* amorphous HfO2 with 6.7 F per nm², top Hf atom (originally bonded to 5 F and 1 O) carrying 2 CH3 (the surface has 2 F fewer), 1.19 nm² cell: r2SCAN+rVV10 (remark: a state may be metastable; one patch of a glass that a learned potential made; the surface is metastable, as it has a lower form) Bader charge of the Hf atom 2.59 e, total net charge on the ligands (Bader) -1.10 e, displacement of the Hf atom toward the vacuum -0.05 Å, shortest bond distance from the Hf atom to the surface 1.96 Å, CN of Hf to the surface (remaining bonds, excluding ligands) 4